Relaxed structures from a DFT study of an ordered monolayer of the carboxylic acid C11H5F17O2 (R-COOH → RCOO* + ½ H2, R = 1H,1H,2H,2H-perfluorodecyl) on bare Ti(0001)

They can include metastable forms, forms that only their symmetry keeps from distorting, and reference structures, such as a clean host or a free molecule. Many lattices were held, and may come from another functional. Learned potentials proposed many of the starting structures, and made any amorphous part.

A slab (11 C, 17 F, 4 H, 2 O and 16 Ti atoms), relaxed in rev-vdW-DF2 with the first 8 atoms held:
50
Lattice="5.8552 0 0 -2.9276 5.0707 0 0 0 42" pbc="T T F"
Ti 0 1.69 1
Ti 2.928 1.69 1
Ti -1.464 4.226 1
Ti 1.464 4.226 1
Ti 1.464 0.845 3.313
Ti 4.391 0.845 3.313
Ti 0 3.381 3.313
Ti 2.928 3.381 3.313
Ti 1.494 4.213 5.641
Ti 2.843 1.63 5.691
Ti -0.043 1.727 5.723
Ti -1.459 4.337 5.689
Ti 4.329 0.769 7.834
Ti 3.054 3.307 7.807
Ti 0.033 3.49 7.832
Ti 1.339 0.92 8.073
O 1.485 2.849 9.128
O 2.687 4.886 9.143
C 1.415 4.263 9.494
H 3.889 1.518 10.779
C 1.073 4.403 10.959
H 0.007 4.139 11.079
C 4.266 0.75 11.482
H 1.656 3.673 11.546
H -0.506 0.913 11.604
F 2.203 1.091 12.608
C 3.571 0.964 12.811
F 3.764 3.325 12.791
C 4.066 2.234 13.577
F 0.825 4.941 13.63
F -0.428 2.153 13.683
F 2.113 2.499 14.921
C 3.475 2.438 15.015
F -2.174 4.818 15.019
F 3.831 1.348 15.754
C -1.89 3.719 15.777
F -0.538 3.63 15.946
F 2.002 4.285 17.02
C 3.302 3.906 17.194
F 1.285 1.03 17.353
F 3.338 2.723 17.866
C -1.849 4.974 18.091
F -0.639 4.478 18.49
F -0.555 1.354 19.057
C 0.245 0.3 19.371
F 2.384 4.331 19.772
F 2.061 1.611 20.226
C 1.125 0.708 20.597
F -1.192 4.7 21.133
F 0.333 1.266 21.539

A slab (11 C, 17 F, 4 H, 2 O and 16 Ti atoms), relaxed in rev-vdW-DF2 with the first 8 atoms held:
50
Lattice="5.8552 0 0 -2.9276 5.0707 0 0 0 42" pbc="T T F"
Ti 0 1.69 1
Ti 2.928 1.69 1
Ti -1.464 4.226 1
Ti 1.464 4.226 1
Ti 1.464 0.845 3.313
Ti 4.391 0.845 3.313
Ti 0 3.381 3.313
Ti 2.928 3.381 3.313
Ti 1.441 4.212 5.644
Ti 0.09 1.625 5.684
Ti 2.977 1.731 5.724
Ti -1.464 4.334 5.69
Ti 4.462 0.772 7.832
Ti -0.112 3.3 7.799
Ti 2.902 3.489 7.848
Ti 1.595 0.916 8.06
O 0.222 4.883 9.093
O 1.456 2.872 9.157
C 1.5 4.282 9.512
H 0.829 0.1 10.824
C 1.667 4.531 10.994
H 4.11 0.432 11.181
C 3.109 4.604 11.518
H 1.095 3.771 11.556
H 3.557 3.608 11.666
F -0.312 1.567 12.644
C 0.156 0.274 12.845
F 2.304 1.269 12.825
C 1.532 0.407 13.573
F -0.785 4.254 13.576
F 2.195 4.725 13.697
C 1.442 0.913 15.056
F 3.573 2.005 15.06
F 0.742 2.088 15.067
C 2.801 1.156 15.798
F -2.171 5.037 15.758
F 0.515 5.028 15.919
F 2.303 3.098 17.103
C 2.62 1.776 17.237
F -0.878 2.048 17.415
F 1.605 1.135 17.879
C 3.889 1.667 18.143
F 4.044 0.363 18.522
F -1.519 3.792 19.143
C 3.821 2.567 19.437
F 2.527 2.725 19.84
F 0.005 1.618 20.27
C 4.617 1.987 20.652
F 3.98 0.921 21.18
F -1.135 2.943 21.602

A slab (11 C, 17 F, 4 H, 2 O and 16 Ti atoms), relaxed in rev-vdW-DF2 with the first 8 atoms held:
50
Lattice="-5.8552 0 0 0 -5.0707 0 0 0 42" pbc="T T F"
Ti -2.928 -3.381 1
Ti 0 -3.381 1
Ti -4.391 -0.845 1
Ti -1.464 -0.845 1
Ti -4.391 -4.226 3.313
Ti -1.464 -4.226 3.313
Ti -2.928 -1.69 3.313
Ti 0 -1.69 3.313
Ti -5.764 -3.318 5.617
Ti -3.003 -3.367 5.681
Ti -1.54 -1 5.652
Ti -4.516 -0.755 5.767
Ti -1.388 -4.281 7.654
Ti -4.368 -4.137 7.932
Ti -0.17 -1.753 7.939
Ti -3.064 -1.658 7.985
O -2.789 -4.766 9.082
O -1.636 -2.706 9.084
C -2.858 -3.369 9.515
H -4.621 -4.749 10.927
C -2.985 -3.293 11.016
H -2.874 -2.242 11.332
H -5.129 -3.113 11.423
C -4.323 -3.86 11.512
H -2.143 -3.859 11.457
F -0.158 -0.744 12.856
C -4.199 -4.297 12.958
F -3.317 -0.294 13.042
F -0.582 -3.713 13.447
C -5.551 -4.748 13.595
F -3.677 -3.276 13.717
F -1.485 -1.599 15.063
C -5.496 -0.083 15.11
F -4.621 -1.123 15.233
F -1.895 -4.551 15.598
C -1.016 -0.513 15.743
F -5.023 -4.082 15.809
F -2.755 -2.421 17.272
C -0.93 -0.877 17.274
F -0.044 -1.905 17.423
F -3.198 -0.298 17.764
F -0.468 -4.857 17.95
C -2.296 -1.312 17.921
F -4.083 -3.168 19.506
C -2.214 -1.643 19.452
F -1.332 -2.666 19.644
C -3.57 -2.075 20.109
F -4.475 -1.073 20.055
F -1.777 -0.543 20.131
F -3.332 -2.37 21.408

A slab (16 Ti atoms), relaxed in rev-vdW-DF2 with the first 8 atoms held:
16
Lattice="-5.8552 0 0 0 -5.0707 0 0 0 42" pbc="T T F"
Ti -2.928 -3.381 1
Ti 0 -3.381 1
Ti -4.391 -0.845 1
Ti -1.464 -0.845 1
Ti -4.391 -4.226 3.313
Ti -1.464 -4.226 3.313
Ti -2.928 -1.69 3.313
Ti 0 -1.69 3.313
Ti -5.847 -3.382 5.689
Ti -2.93 -3.384 5.69
Ti -1.459 -0.85 5.694
Ti -4.387 -0.834 5.691
Ti -4.393 -4.231 7.85
Ti -1.46 -4.231 7.832
Ti -5.844 -1.707 7.839
Ti -2.932 -1.709 7.837

A slab (11 C, 17 F, 4 H, 2 O and 16 Ti atoms), relaxed in rev-vdW-DF2 with the first 8 atoms held:
50
Lattice="5.8552 0 0 -2.9276 5.0707 0 0 0 42" pbc="T T F"
Ti 0 1.69 1
Ti 2.928 1.69 1
Ti -1.464 4.226 1
Ti 1.464 4.226 1
Ti 1.464 0.845 3.313
Ti 4.391 0.845 3.313
Ti 0 3.381 3.313
Ti 2.928 3.381 3.313
Ti 1.498 4.209 5.64
Ti 2.848 1.62 5.692
Ti -0.044 1.716 5.726
Ti -1.455 4.33 5.686
Ti 4.33 0.757 7.843
Ti 3.057 3.3 7.804
Ti 0.037 3.481 7.826
Ti 1.341 0.909 8.067
O 1.491 2.831 9.115
O 2.69 4.871 9.154
C 1.415 4.246 9.488
C 1.024 4.405 10.939
H -0.053 4.171 11.009
H 4.071 0.396 11.219
H 1.842 2.467 11.477
C 1.805 3.487 11.893
H 2.84 3.833 12.042
F -0.226 3.137 13.083
C 1.125 3.413 13.246
F 1.411 1.09 13.605
F 1.216 4.625 13.896
C 1.712 2.309 14.174
F 3.073 2.453 14.184
C 1.202 2.314 15.656
F -0.15 2.499 15.665
F 0.598 0.064 16.063
F 2.762 0.548 16.089
F 1.795 3.353 16.308
C 1.521 0.994 16.436
C 1.492 1.17 18.001
F -1.178 3.873 18.12
F 0.549 2.09 18.342
F 2.716 1.632 18.393
F 2.735 4.737 18.757
C -1.766 4.915 18.771
F 0.091 4.808 20.262
C -1.268 4.915 20.254
F 4.323 2.556 20.594
F 1.296 1.026 20.84
C -1.822 3.756 21.145
F 2.698 3.857 21.312
F -1.23 3.83 22.359

A slab (16 Ti atoms), relaxed in rev-vdW-DF2 with the first 8 atoms held:
16
Lattice="5.8552 0 0 -2.9276 5.0707 0 0 0 42" pbc="T T F"
Ti 0 1.69 1
Ti 2.928 1.69 1
Ti -1.464 4.226 1
Ti 1.464 4.226 1
Ti 1.464 0.845 3.313
Ti 4.391 0.845 3.313
Ti 0 3.381 3.313
Ti 2.928 3.381 3.313
Ti 0.002 1.69 5.7
Ti 2.929 1.691 5.693
Ti -1.462 4.225 5.691
Ti 1.467 4.225 5.689
Ti 1.472 0.841 7.838
Ti 4.39 0.837 7.837
Ti 0.005 3.387 7.836
Ti 2.928 3.381 7.832

A slab (11 C, 17 F, 4 H, 2 O and 20 Ti atoms), relaxed in rev-vdW-DF2 with the first 10 atoms held:
54
Lattice="-7.319 2.5354 0 0 -5.0707 0 0 0 42" pbc="T T F"
Ti -2.928 -3.38 1
Ti 0 -3.381 1
Ti -4.391 -0.845 1
Ti -1.464 -0.845 1
Ti -5.855 1.69 1
Ti -1.464 -4.226 3.313
Ti -5.855 -1.69 3.313
Ti -2.928 -1.69 3.313
Ti 0 -1.69 3.313
Ti -4.391 0.845 3.313
Ti -5.753 1.745 5.594
Ti -0.021 -3.572 5.664
Ti -2.832 -3.334 5.734
Ti -4.523 -0.848 5.72
Ti -1.591 -0.759 5.719
Ti -7.251 0.778 7.624
Ti -4.418 0.842 7.79
Ti -2.949 -1.591 7.924
Ti -5.929 -1.828 7.961
Ti -1.515 -4.153 8.088
O -1.373 -2.25 9.082
O -0.12 -0.257 9.096
C -1.374 -0.864 9.534
F -3.606 1.022 10.802
H -3.473 -1.651 10.95
C -1.447 -0.801 11.047
H -0.735 -1.541 11.45
H -1.074 0.189 11.358
C -2.844 -1.063 11.642
F -5.745 -0.656 11.562
C -3.562 0.223 11.947
F -5.57 1.419 12.336
C -5.049 0.156 12.427
H -2.765 -1.637 12.576
F -2.873 0.966 12.897
F -7.22 -1.702 13.529
F -0.21 -2.061 13.847
C -5.287 -0.35 13.893
F -4.592 -1.514 14.076
C -6.8 -0.615 14.239
F -4.803 0.588 14.758
F -2.102 -2.929 15.507
F -1.475 0.008 15.473
C -7.091 -0.872 15.762
C -1.255 -3.849 16.058
F -6.249 -1.851 16.203
F -6.838 0.278 16.45
F -3.362 -0.551 17.298
F -3.959 -3.509 17.432
C -1.605 -3.986 17.578
C -3.078 0.637 17.875
F -0.773 0.159 18.137
F -1.424 -2.789 18.205
F -3.218 0.512 19.213

A slab (11 C, 17 F, 4 H, 2 O and 20 Ti atoms), relaxed in rev-vdW-DF2 with the first 10 atoms held:
54
Lattice="-7.319 2.5354 0 0 -5.0707 0 0 0 42" pbc="T T F"
Ti -2.928 -3.38 1
Ti 0 -3.381 1
Ti -4.391 -0.845 1
Ti -1.464 -0.845 1
Ti -5.855 1.69 1
Ti -1.464 -4.226 3.313
Ti -5.855 -1.69 3.313
Ti -2.928 -1.69 3.313
Ti 0 -1.69 3.313
Ti -4.391 0.845 3.313
Ti -3.016 -3.317 5.596
Ti -1.436 -1.03 5.675
Ti -4.25 -0.849 5.724
Ti -7.177 -0.748 5.724
Ti -5.943 1.754 5.724
Ti -1.528 -4.271 7.631
Ti -4.366 0.852 7.776
Ti -5.829 -1.587 7.924
Ti -2.845 -1.822 7.974
Ti -7.249 0.934 8.084
O -0.107 -4.782 9.077
O -1.305 -2.764 9.112
C -0.066 -3.398 9.539
H -5.932 -2.511 10.997
C -7.301 -0.82 11.055
F -4.763 0.301 11.113
F -3.77 -1.68 11.256
H -0.925 -3.779 11.447
H -7.268 0.232 11.383
C -6.133 -1.633 11.633
C -4.793 -0.91 11.784
H -6.418 -2.033 12.618
F -2.889 -3.913 12.928
F -2.067 -0.904 13.043
C -4.433 -0.612 13.277
C -2.998 -0.046 13.564
F -5.355 0.298 13.736
F -4.585 -1.776 13.984
F -0.953 -3.292 14.639
F -0.308 -0.329 14.908
C -2.649 0.152 15.089
C -1.172 -4.437 15.353
F -3.504 1.072 15.623
F -2.824 -1.04 15.728
F -6.183 -0.398 16.294
C -0.842 -4.15 16.866
F -5.941 -2.516 16.926
C -6.638 -1.364 17.146
F -1.538 -3.045 17.26
F -1.239 -0.142 17.622
C -6.296 -0.892 18.599
F -4.95 -0.787 18.697
F -6.841 0.314 18.863
F -6.733 -1.784 19.513

A slab (11 C, 17 F, 4 H, 2 O and 20 Ti atoms), relaxed in rev-vdW-DF2 with the first 10 atoms held:
54
Lattice="-7.319 2.5354 0 0 -5.0707 0 0 0 42" pbc="T T F"
Ti -2.928 -3.38 1
Ti 0 -3.381 1
Ti -4.391 -0.845 1
Ti -1.464 -0.845 1
Ti -5.855 1.69 1
Ti -1.464 -4.226 3.313
Ti -5.855 -1.69 3.313
Ti -2.928 -1.69 3.313
Ti 0 -1.69 3.313
Ti -4.391 0.845 3.313
Ti -2.831 -3.327 5.592
Ti -4.412 -1.037 5.665
Ti -1.593 -0.858 5.727
Ti -7.224 -0.775 5.725
Ti -5.999 1.786 5.718
Ti -4.323 0.787 7.617
Ti -1.479 -4.22 7.776
Ti -0.019 -1.585 7.945
Ti -3.006 -1.824 7.967
Ti -5.919 -1.613 8.081
O -4.516 -2.776 9.101
O -5.733 0.284 9.091
C -5.767 1.676 9.506
C -6.048 1.822 10.981
H -7.082 1.47 11.144
H -6.054 -2.172 11.222
F -2.881 0.946 11.151
H -5.105 -0.015 11.707
F -3.619 -2.16 11.888
C -5.148 1.055 11.964
C -3.712 -3.525 12.083
H -5.608 1.132 12.961
F -0.889 -4.546 13.051
F -1.251 -2.367 13.213
C -3.125 -3.84 13.494
C -1.598 -3.587 13.722
F -3.366 -0.092 13.753
F -3.815 -3.082 14.409
F -6.275 -0.51 14.691
F -6.719 -2.642 15.143
C -1.197 -3.617 15.251
C -6.991 -1.352 15.499
F -1.534 -2.413 15.797
F -1.903 0.473 15.882
F -4.247 -0.775 16.414
F -4.828 -2.835 17.008
C -6.531 -1.15 16.989
C -5.029 -1.509 17.256
F -6.718 0.156 17.336
F -7.312 -1.937 17.786
C -4.524 -1.241 18.712
F -3.232 -1.637 18.784
F -4.589 0.071 19.025
F -5.246 -1.945 19.61

A slab (11 C, 17 F, 4 H, 2 O and 24 Ti atoms), relaxed in rev-vdW-DF2 with the first 12 atoms held:
58
Lattice="-1.4638 7.6061 0 -5.8552 0 0 0 0 42" pbc="T T F"
Ti -5.855 1.69 1
Ti -2.928 1.69 1
Ti -4.391 4.226 1
Ti -1.464 4.226 1
Ti -5.855 6.761 1
Ti -2.928 6.761 1
Ti -4.391 0.845 3.313
Ti -1.464 0.845 3.313
Ti -5.855 3.381 3.313
Ti -2.928 3.381 3.313
Ti -4.391 5.916 3.313
Ti -1.464 5.916 3.313
Ti -2.98 1.797 5.649
Ti -2.889 6.702 5.637
Ti -5.897 1.688 5.659
Ti -4.29 4.171 5.708
Ti -5.826 6.779 5.717
Ti -1.417 4.258 5.758
Ti -1.624 0.779 7.721
Ti -4.443 0.919 7.834
Ti -4.381 5.849 7.792
Ti -5.75 3.314 7.876
Ti -1.469 6.024 7.946
Ti -2.756 3.377 8.051
O -0.106 0.244 9.061
O -1.228 2.313 9.098
C -5.857 1.634 9.492
F -3.353 3.28 10.632
H -6.03 3.833 10.928
C -5.688 1.667 11
F -4.339 5.77 11.167
H -4.817 1.042 11.262
H -0.719 1.182 11.448
C -5.547 3.086 11.583
C -4.109 3.487 11.793
C -3.839 4.978 12.17
F -2.481 5.16 12.228
H -6.047 3.148 12.565
F -3.5 2.697 12.747
F -2.247 0.063 12.986
F -5.804 5.65 13.334
C -4.459 5.469 13.522
C -3.829 6.808 14.042
F -4.285 4.516 14.482
F -2.585 6.536 14.53
F -4.308 0.469 14.567
F -1.832 1.858 14.993
C -4.674 7.522 15.159
C -2.409 1.034 15.922
F -5.087 6.592 16.071
F -4.35 2.421 16.272
F -2.146 4.015 16.594
F -1.422 0.438 16.653
C -3.261 1.903 16.909
C -2.49 3.113 17.541
F -3.686 1.099 17.926
F -1.374 2.702 18.181
F -3.307 3.717 18.432

A slab (11 C, 17 F, 4 H, 2 O and 24 Ti atoms), relaxed in rev-vdW-DF2 with the first 12 atoms held:
58
Lattice="-1.4638 7.6061 0 -5.8552 0 0 0 0 42" pbc="T T F"
Ti -5.855 1.69 1
Ti -2.928 1.69 1
Ti -4.391 4.226 1
Ti -1.464 4.226 1
Ti -5.855 6.761 1
Ti -2.928 6.761 1
Ti -4.391 0.845 3.313
Ti -1.464 0.845 3.313
Ti -5.855 3.381 3.313
Ti -2.928 3.381 3.313
Ti -4.391 5.916 3.313
Ti -1.464 5.916 3.313
Ti -3.005 1.581 5.631
Ti -5.893 1.828 5.73
Ti -4.467 4.254 5.653
Ti -1.361 4.357 5.652
Ti -3.019 6.643 5.667
Ti -6.069 6.892 5.781
Ti -2.833 3.364 7.622
Ti -1.467 0.796 7.705
Ti -4.582 5.899 7.902
Ti -4.419 0.987 7.992
Ti -5.841 3.518 7.969
Ti -1.67 5.963 8.012
O -3.141 4.911 9.035
O -4.229 2.83 9.092
C -4.321 4.221 9.52
F -1.015 3.193 10.499
C -4.39 4.371 11.044
H -5.004 5.255 11.289
H -4.409 2.232 11.389
H -3.368 4.588 11.396
F -0.221 0.585 11.556
F -2.299 1.365 11.642
C -6.367 2.946 11.785
C -4.874 3.133 11.808
C -1.037 1.516 12.152
F -1.157 3.855 12.608
H -4.571 3.202 12.864
F -3.528 6.695 12.984
C -1.118 1.192 13.679
F -1.51 6.69 13.915
C -2.752 7.252 13.964
F -2.161 1.889 14.213
F -5.821 1.607 14.292
F -4.67 4.948 14.756
F -2.519 4.663 15.204
C -3.424 6.895 15.334
F -4.656 7.477 15.392
C -3.637 5.354 15.561
F -2.638 7.395 16.337
F -3.97 2.635 16.529
F -5.937 3.607 16.729
C -3.986 4.979 17.044
C -4.671 3.58 17.199
F -4.83 5.91 17.576
F -2.832 4.964 17.768
F -4.705 3.251 18.508

A slab (11 C, 17 F, 4 H, 2 O and 24 Ti atoms), relaxed in rev-vdW-DF2 with the first 12 atoms held:
58
Lattice="-8.7827 0 0 0 -5.0707 0 0 0 42" pbc="T T F"
Ti -5.855 -3.381 1
Ti -2.928 -3.381 1
Ti 0 -3.381 1
Ti -7.319 -0.845 1
Ti -4.391 -0.845 1
Ti -1.464 -0.845 1
Ti -7.319 -4.226 3.313
Ti -4.391 -4.226 3.313
Ti -1.464 -4.226 3.313
Ti -5.855 -1.69 3.313
Ti -2.928 -1.69 3.313
Ti 0 -1.69 3.313
Ti -5.982 -3.329 5.606
Ti -7.184 -0.812 5.648
Ti -0.025 -3.479 5.692
Ti -2.817 -3.315 5.728
Ti -4.364 -1.04 5.66
Ti -1.55 -0.764 5.764
Ti -4.493 -4.302 7.634
Ti -8.695 -1.647 7.714
Ti -7.335 -4.319 7.815
Ti -5.826 -1.81 7.925
Ti -1.513 -4.081 8.043
Ti -2.902 -1.627 8.097
O -4.351 -2.77 9.059
O -3.104 -4.772 9.162
C -3.138 -3.385 9.603
F -0.165 -3.511 10.639
C -3.279 -3.27 11.113
F -1.137 -1.597 11.245
H -3.559 -2.223 11.31
H -4.14 -3.894 11.413
F -7.343 -1.249 11.517
C -0.84 -2.876 11.681
F -6.56 -3.311 11.812
H -1.855 -4.715 11.956
C -2.098 -3.645 12.013
C -7.184 -2.261 12.426
F -5.167 -1.124 12.735
C -8.616 -2.722 12.864
H -2.376 -3.432 13.059
F -8.514 -3.927 13.503
C -6.18 -1.663 13.489
F -0.366 -1.82 13.751
F -4.91 -3.647 13.903
F -6.802 -0.658 14.163
C -5.527 -2.612 14.547
F -3.478 -1.377 14.646
F -6.521 -3.102 15.343
C -4.451 -1.904 15.453
F -3.056 -3.811 15.822
F -5.061 -0.896 16.139
C -3.733 -2.828 16.491
F -1.698 -1.549 16.667
F -4.663 -3.396 17.308
C -2.685 -2.104 17.404
F -2.142 -3.028 18.228
F -3.269 -1.145 18.153

A slab (24 Ti atoms), relaxed in rev-vdW-DF2 with the first 12 atoms held:
24
Lattice="-8.7827 0 0 0 -5.0707 0 0 0 42" pbc="T T F"
Ti -5.855 -3.381 1
Ti -2.928 -3.381 1
Ti 0 -3.381 1
Ti -7.319 -0.845 1
Ti -4.391 -0.845 1
Ti -1.464 -0.845 1
Ti -7.319 -4.226 3.313
Ti -4.391 -4.226 3.313
Ti -1.464 -4.226 3.313
Ti -5.855 -1.69 3.313
Ti -2.928 -1.69 3.313
Ti 0 -1.69 3.313
Ti -8.774 -3.377 5.694
Ti -5.857 -3.393 5.693
Ti -2.933 -3.39 5.691
Ti -4.387 -0.851 5.694
Ti -1.455 -0.857 5.69
Ti -7.317 -0.844 5.691
Ti -4.391 -4.238 7.844
Ti -1.461 -4.24 7.836
Ti -5.858 -1.705 7.834
Ti -2.919 -1.704 7.84
Ti -7.328 -4.238 7.85
Ti -8.78 -1.695 7.852

A slab (11 C, 17 F, 4 H, 2 O and 24 Ti atoms), relaxed in rev-vdW-DF2 with the first 12 atoms held:
58
Lattice="-1.4638 7.6061 0 -5.8552 0 0 0 0 42" pbc="T T F"
Ti -5.855 1.69 1
Ti -2.928 1.69 1
Ti -4.391 4.226 1
Ti -1.464 4.226 1
Ti -5.855 6.761 1
Ti -2.928 6.761 1
Ti -4.391 0.845 3.313
Ti -1.464 0.845 3.313
Ti -5.855 3.381 3.313
Ti -2.928 3.381 3.313
Ti -4.391 5.916 3.313
Ti -1.464 5.916 3.313
Ti -1.442 4.246 5.597
Ti -6.057 1.577 5.74
Ti -3.053 1.719 5.679
Ti -4.37 4.256 5.662
Ti -5.802 6.754 5.696
Ti -3.048 6.781 5.75
Ti -1.486 5.938 7.745
Ti -5.817 3.291 7.817
Ti -2.778 3.417 7.819
Ti -4.536 0.833 7.893
Ti -1.762 0.815 8.038
Ti -4.444 5.68 8.047
O -3.213 1.848 9.196
O -4.341 3.895 9.179
C -4.475 2.491 9.509
H -4.94 0.177 10.463
C -4.842 2.319 10.966
H -5.81 2.826 11.123
F -1.446 0.666 11.369
C -4.917 0.832 11.359
H -4.097 2.845 11.59
F -1.471 5.795 11.663
H -4.037 0.533 11.949
C -0.303 0.503 12.151
F -3.948 5.772 12.31
C -1.773 6.65 12.696
F -0.442 1.354 13.227
C -3.129 6.164 13.334
F -6.622 6.561 13.619
F -2.184 4.02 13.747
F -5.012 3.915 13.802
F -3.729 7.2 13.992
C -2.944 4.985 14.354
C -4.265 4.316 14.871
F -3.588 2.031 14.997
F -2.276 5.476 15.436
F -4.967 5.247 15.582
F -0.526 2.606 15.719
C -4.026 3.059 15.786
F -5.198 0.217 16.183
C -5.307 2.59 16.558
F -3.067 3.341 16.713
C -5.2 1.149 17.158
F -5.537 3.453 17.588
F -4.07 1.021 17.891
F -0.414 0.933 17.956

A slab (11 C, 17 F, 4 H, 2 O and 24 Ti atoms), relaxed in rev-vdW-DF2 with the first 12 atoms held:
58
Lattice="-1.4638 7.6061 0 -5.8552 0 0 0 0 42" pbc="T T F"
Ti -5.855 1.69 1
Ti -2.928 1.69 1
Ti -4.391 4.226 1
Ti -1.464 4.226 1
Ti -5.855 6.761 1
Ti -2.928 6.761 1
Ti -4.391 0.845 3.313
Ti -1.464 0.845 3.313
Ti -5.855 3.381 3.313
Ti -2.928 3.381 3.313
Ti -4.391 5.916 3.313
Ti -1.464 5.916 3.313
Ti -1.541 4.113 5.649
Ti -2.983 6.774 5.649
Ti -5.769 6.895 5.642
Ti -5.927 1.584 5.675
Ti -4.434 4.342 5.703
Ti -3.148 1.803 5.799
Ti -5.852 3.331 7.724
Ti -1.361 5.895 7.665
Ti -1.627 0.827 7.873
Ti -4.391 6.037 7.885
Ti -2.974 3.529 7.994
Ti -4.608 0.874 8.063
O -2.832 5.359 9.052
O -1.729 7.436 9.079
C -2.937 6.749 9.494
F -3.778 1.395 10.772
H -1.17 1.295 11.021
C -3.089 6.752 10.999
H -3.981 6.157 11.252
H -2.22 6.21 11.42
C -1.685 0.54 11.641
C -3.083 1.047 11.933
F -4.908 3.533 12.028
F -2.23 3.236 12.278
F -3.849 0.082 12.552
H -1.159 0.51 12.607
C -3.049 2.304 12.865
C -4.416 3 13.187
F -6.288 5.278 13.492
F -5.288 2.052 13.643
F -3.504 5.12 13.763
F -2.477 1.901 14.044
C -4.33 4.15 14.263
C -5.712 4.802 14.634
F -1.621 7.217 14.811
F -6.515 3.834 15.166
F -4.74 6.912 15.244
F -3.79 3.656 15.412
C -5.623 5.971 15.687
C -6.991 6.684 15.971
F -2.028 5.769 16.447
F -4.609 1.211 16.614
F -5.167 5.458 16.867
C -5.465 0.246 17.014
F -0.848 0.782 17.115
F -6.55 7.401 18.227

A slab (24 Ti atoms), relaxed in rev-vdW-DF2 with the first 12 atoms held:
24
Lattice="-1.4638 7.6061 0 -5.8552 0 0 0 0 42" pbc="T T F"
Ti -5.855 1.69 1
Ti -2.928 1.69 1
Ti -4.391 4.226 1
Ti -1.464 4.226 1
Ti -5.855 6.761 1
Ti -2.928 6.761 1
Ti -4.391 0.845 3.313
Ti -1.464 0.845 3.313
Ti -5.855 3.381 3.313
Ti -2.928 3.381 3.313
Ti -4.391 5.916 3.313
Ti -1.464 5.916 3.313
Ti -5.857 1.681 5.694
Ti -2.96 1.713 5.694
Ti -1.483 4.208 5.692
Ti -4.41 4.261 5.693
Ti -5.852 6.78 5.698
Ti -2.962 6.76 5.686
Ti -1.489 0.843 7.818
Ti -5.867 3.371 7.827
Ti -2.96 3.384 7.843
Ti -1.48 5.916 7.809
Ti -4.406 0.844 7.863
Ti -4.412 5.922 7.862
